First-principles data

crystal & space group & case & theory & remark & work of cleavage into two relaxed (1×1) surfaces [J/m^2] & rigid decohesion energy (sum over both surfaces, no relaxation) [J/m^2] \\
\hline
AlN & P6$_3$mc & cleavage fracture on (0001) planes, wurtzite structure, cut between atomic planes 1.90 Å apart, with Al outermost on one side and N on the other & r2SCAN+rVV10 on r2SCAN geometries & not checked against measurements; may depend on the slab's thickness & 7.84 & 8.34 \\